Calculations on an Au-on-Ag substitution (Au(Ag)) (site 1 of 2) in tetragonal BeAg2SiTe4 [I-4] (1 in 16) with r2SCAN yield a substitution energy of 0.32 eV. Calculations on orthorhombic BaCuMnSe3(110) surface [Cmcm] (3.8 Å film) with r2SCAN yield an ionisation energy of 4.62 eV. With evGW0@PBEsol, we obtain for orthorhombic ScNbCo2Sb2(010) surface [Pmn21] (8.4 Å film) (remark: doubtful: the gap is so narrow that the bands may be crossed or inverted) a computed band gap of 0.04 eV. Calculations on a neutral B interstitial (B(i)) in monoclinic Ru2Co3Ni [Pm] (36-atom cell, from the pure elements) with LDA (remark: doubtful: it includes the strain energy of another functional's geometry) yield an E_f of -0.13 eV.